DFT results

r2SCAN run on GeAs4S8 (F-43m) (remark: elastically unstable) finished: elastic constant C11 = 9.4 GPa, elastic constant C12 = 61.9 GPa, elastic constant C44 = 11.3 GPa
r2SCAN+U run on CoMgF6 (R-3) finished: elastic constant C15 = -8.3 GPa